Calculated properties

At the r2SCAN+rVV10 level, the etch step (*Si)2(*SiF)SiF + F2(g) → (*Si)(*SiF)SiF2 + *SiF (F2 breaking the Si-Si back bond; doped with P; P in place of a subsurface Si, two bonds from the site) on silicon (100) surface in the 2×1 reconstruction with one fluorine atom at each end of every dimer (1.18 nm² supercell) (remark: a state is metallic, and so sensitive to the k-mesh; for very heavy doping, and the dopant's effect is uncertain by about 0.1 eV) shows a shorter of the two new Si-F bond lengths in the product of 1.59 angstrom and a length of the longer of the two newly formed Si-F bonds in the product of 1.63 angstrom. At the r2SCAN+rVV10 on r2SCAN geometries level, one impact of a neutral 25 eV Ar atom on HfO2(-111) (monoclinic, clean surface) (incidence at 30° to the normal, projectile path 1.97 Å from O 1.0 Å under the surface top and 0.48 Å from Hf 1.5 Å under the surface top, 0 K slab, when the force on the projectile is greatest) (remark: not checked against measurements; one trajectory, not a mean) shows a potential energy V (zero for the slab at rest with the projectile far away) of 17.27 eV. According to r2SCAN ΔSCF on r2SCAN+rVV10 geometries, an O atom (in ClO2W; bonded to W, and to Cu of the surface; one of 2 alike) of reacted WO2Cl2 (split into ClO2W (on Cu) and Cl (on Cu)) on clean Cu(111) surface (surface coverage 1.14 nm⁻²) (remark: its lab check passed, but had no case like this; other products may be lower) has an O 1s binding energy (referenced to the Fermi level, calibrated to one measured line) of 530.21 eV. According to HISS, interstitial O near the interface of SiO2 on the polar faces of 4H-SiC (0.6 Å into the amorphous SiO2 from interface 2, the C face, (000-1), of 4H-SiC against SiO2, bonded to 1 C + 2 Si at charge +2, bonded to 2 Si at charge -2) (remark: one site in one model; a metastable level in HSE06; the same calculation in HSE06 missed its lab check) has a thermodynamic transition level ε(0/-1) relative to the 4H-SiC valence band maximum of 3.45 eV and a thermodynamic transition level ε(-1/-2) relative to the 4H-SiC valence band maximum of 3.17 eV. According to DFT-HSE06, magnesium in an interstitial position in ordered GeSe0.75S0.25 (P-1, No. 2) (atomically ordered alloy) (remark: a lower state may be missing; the guest may have taken a host atom's site; this method missed its lab check) has a (+2/0) CTL above the VBM of 0.81 eV and a (+2/0) CTL below the CBM of 0.66 eV. According to DFT-r2SCAN, cadmium on the gallium site adjacent to fluorine on the nitrogen site in wurtzite gallium nitride (P63mc, No. 186) (defect charge of +1) (remark: such values missed their lab check) has an initial-state ΔEB(N 1s) w.r.t. perfect crystal (avg. of 2 atoms at r = 2.7 Å from defect center, lower-valued of 2 site types at this r) of -0.15 eV, a N 1s BE(defective) − BE(pristine), initial state only, single atom, higher-valued of 2 kinds of site at 2.7 Å from the defect centre of -0.07 eV, an initial-state N 1s BE shift vs. pristine bulk (one atom, 3.0 Å from defect center) of 0.66 eV, a mean initial-state N 1s binding energy shift of 4 atoms at 3.3 Å from the defect centre, relative to the pristine crystal of 0.65 eV, a mean initial-state N 1s binding energy shift of 2 atoms at 3.8 Å from the defect centre, relative to the pristine crystal of 0.63 eV and a mean initial-state N 1s binding energy shift of 2 atoms at 4.0 Å from the defect centre, relative to the pristine crystal of 0.59 eV. According to DFT (LDA), a perovskite (BaZrO3)_8 cell with Nd occupying 2 of the Ba positions and 1 more left vacant (minimum-energy configuration among those tried, full stress relaxation, space group 25, pseudocubic axes a ≤ b ≤ c) (remark: not checked against measurements; includes local shifts around the defects) has a mean Zr polar displacement along the a axis of 0.074 angstrom, a site-averaged Zr polar displacement δb of 0.000 angstrom and an average polar displacement of Zr along c of 0.000 angstrom. At the PBE0-D3(BJ)/SMD//B3LYP-D4 with 12 explicit outer waters level, the aqueous half-reaction [TiOCl2(OH)(H2O)2]⁻ + H⁺ + e⁻ → [TiCl2(OH)2(H2O)2]⁻ (remark: the method's mean absolute error on like measurements is 0.19 V) shows a standard potential E° vs. SHE of -0.11 V. According to harmonic transition-state theory on RPBE//rev-vdW-DF2, the reaction Hf(NH)I3* → Hf(NH)I2* + I* on Hf/N-terminated HfN(100) has a log10(kf/s⁻¹) at 200 °C of 6.7, a log10(kf/s⁻¹) at 300 °C of 7.7, a log10(kf/s⁻¹) at 400 °C of 8.5 and a log10 of the reverse reaction rate per site in s⁻¹ at unit coverages and 300 °C of 9.3. At the DFT-r2SCAN level, interstitial In in amorphous Ru72B28 (seeded in the largest open-volume sites and relaxed, site-averaged) (remark: not checked against measurements; a learned potential made the glass) shows a solution energy with respect to elemental bulk In of 1.54 eV. According to RPBE ΔSCF on r2SCAN+rVV10 geometries, a C atom (bonded to O and Co; one of 2 alike) of intact adsorbed dicobalt hexacarbonyl tert-butylacetylene on clean Ru(0001) surface (surface coverage 0.63 nm⁻²) (remark: its lab check passed, but had no case like this; partly dissociated, with a bond stretched by over 18%) has a C 1s binding energy (referenced to the Fermi level, calibrated to one measured line) of 285.70 eV. According to HSE06 (partly with r2SCAN force constants) + T-matrix, manganese on the aluminum site in 2H-aluminum nitride (defect charge +2, spin magnetic moment 2 μB) (remark: not checked against measurements; the defect's scattering is probably a little low; a charged defect's resonance can depend on the cell's size; leaves out scattering by the defect's spin or reorientation) has a lowest resonant phonon-scattering frequency, sharp or broad, from the scattering phase shifts of 6.7 THz. At the DFT-HSE06 level, aluminum on the hafnium site adjacent to fluorine on the oxygen site in ordered Hf0.5Zr0.5O2 (Pc, No. 7) (polar orthorhombic phase, Hf and Zr in alternate (001) planes, charge +1, spin 1/2, on the O site with 2 Hf and 1 Zr at a mean 2.11 Å, about C1 symmetry, nucleus: O with 1 Al at 1.96 Å, 1 Zr at 2.43 Å and 1 Hf at 2.46 Å, with the most spin) (remark: a lower, rearranged state exists) shows a l = 1 component of the spin population in the atom's PAW sphere of 0.705 electrons. According to PBEsol at r2SCAN's lattice, beryllium on the gallium site adjacent to titanium on the gallium site in β-gallium oxide (C2/m, No. 12) (q = 0, at one 4-coordinate Ga site and one 6-coordinate Ga site, point group C1) has a ⟨d(Be–O)⟩ over 2 O neighbors of the defect Be of 1.628 angstrom. According to LAK on r2SCAN geometries, an O atom (bonded to 1 In and 2 Ga at 1.83 to 2.15 Å) in amorphous oxide of In and Ga in the atomic ratio 1:5 (defect-free quenched configuration #6) (remark: such values missed their lab check; a learned potential made the glass) has a nuclear quadrupole coupling constant C_Q of ¹⁷O of 4.77 MHz. At the r2SCAN+rVV10//rev-vdW-DF2 level, the SiH3CH3* → SiH2CH3* + H* step on Si-terminated Mo3Si(110) at a PF3 precoverage of 3.7 nm⁻² (1.35 nm² surface supercell) (remark: not checked against measurements; the layer rearranges into a higher form than its reference, and a lower one may exist) shows an energy change of the surface reaction, each species adsorbed on its own of -0.08 eV. According to r2SCAN+rVV10 on rescaled r2SCAN geometries, S migration by the interstitial mechanism in PtAl2 (Fm-3m) (at rest S takes a site of Pt and pushes that atom out) (remark: not checked against measurements; the lowest interstitial has a host atom off its site, which may take a high barrier to reach; in the undisturbed crystal it would dissolve less, bind to vacancies much more strongly and perhaps move faster) has a migration energy for three-dimensional diffusion excluding zero-point energy of 2.38 eV and a migration energy Em for three-dimensional diffusion including r2SCAN ZPE of 2.39 eV. At the DFT-r2SCAN level, a regular Ge-Ge bond near the nitrogen-incorporated GeO2/Ge(001) interface (depth in Ge = 1.1 Å, relative to interface 2) (remark: one site in one model; one charge is only metastable; its rebonding leaves an atom further out short of a bond; the same calculation in HSE06 missed its lab check) shows a thermodynamic transition level ε(+2/+1) relative to the Ge valence band maximum of -0.11 eV and a thermodynamic transition level ε(+1/0) relative to the Ge valence band maximum of -1.34 eV. At the LAK on r2SCAN geometries level, an In atom (bonded to 6 O; 3.96 Å from the defect) at an O vacancy holding one H (charge +1; as H on metal; the missing O was bonded to 2 In, 1 Ga and 1 Zn; nearest metals Ga at 1.9 Å, Zn at 2.1 Å, In at 2.3 Å, In at 2.7 Å and In at 3.2 Å) in In-Ga-Zn oxide (amorphous, 3:2:1 metal atomic ratio) (remark: such values missed their lab check, which had only other elements; a learned potential made the glass) shows a ¹¹⁵In quadrupolar coupling constant C_Q of -158 MHz. According to PBE0-D3(BJ)//ωB97X-D3(BJ), the gas-phase dissociative ionization e⁻ + SbH2(NiPr2) → SbH(NiPr2)⁺ + H + 2 e⁻ (remark: not checked against measurements) has a reaction threshold energy from thermochemistry at 0 K of 8.96 eV. According to a mean-field microkinetic model on RPBE//rev-vdW-DF2 (worse than guessing on published processes), thermal ALD of TiSi2 on Si/Ti-terminated C54-TiSi2(131) (axes a < b < c) from Ti(C6H6)2, then SiH2I2 (doses: 10 Pa for 2 s then 100 Pa for 10 s, with 5 s purges) (remark: this model missed its lab check; the model has no sink for the precursor's carbon, so any that stays limits growth; saturation is unsure, as dense layers rebuild the surface; no growth of TiSi2; that may be false, as this functional puts deposition too far uphill) has a net growth per cycle of silicon at a deposition temperature of 100 °C of 0.00 atoms/nm², a net growth per cycle of titanium at a deposition temperature of 100 °C of 0.00 atoms/nm², a net growth per cycle of silicon at a deposition temperature of 200 °C of 0.00 atoms/nm², a net growth per cycle of titanium at a deposition temperature of 200 °C of 0.00 atoms/nm², a net growth per cycle of silicon at a deposition temperature of 300 °C of 0.00 atoms/nm² and a net growth per cycle of titanium at a deposition temperature of 300 °C of 0.00 atoms/nm². According to RPBE//r2SCAN+rVV10, the reaction H2O(g) → O(surface) + H2(g) on initially clean cubic TaN(100) after adsorption of 20.8 O atoms per nm² (surface unit cell of 0.77 nm²) (remark: not checked against measurements; a rebuilt layer, which a real surface needn't reach; r2SCAN+rVV10's magnetism here may be an artefact; the slab may be too thin; the starting surface has a lower form) has a mean reaction energy between zero coverage and this coverage of -1.51 eV. At the RPBE level, niobium trialuminide (I4/mmm, No. 139) (tI8 D0₂₂, shear loading on (001) toward [010], all other stresses relaxed) (remark: not checked against measurements; in r2SCAN an instability sets in before the peak) shows a shear strain (engineering) at peak stress of 31.5 %. According to r2SCAN ΔSCF on r2SCAN+rVV10 geometries, a Mo atom (in Cl3Mo; bonded to 3 Cl, and to 2 O of the surface) of the adsorbed product of the step O-H* + O-MoCl4* → (O)2MoCl3* + HCl (earlier: MoCl5 binds at O-H and loses Cl as HCl) on amorphous SiO2 with 4.1 OH per nm² (coverage 0.69 per nm²) (remark: not checked against measurements; one small patch, and a learned potential made the glass; the surface is metastable, as it has a lower form; the product may have lower forms; less sure, as electrons probably drifted into a level that the hole pulls down; about the mean of a spin-split line; functionals disagree widely; less sure for a transition metal in a compound) has a Mo 3d5/2 chemical shift relative to Mo bonded to 6 C in gas-phase hexacarbonylmolybdenum(0) of 3.86 eV and a final-state (screening) part of the Mo 3d5/2 shift (relative to Mo bonded to 6 C in gaseous hexacarbonylmolybdenum) of -0.45 eV.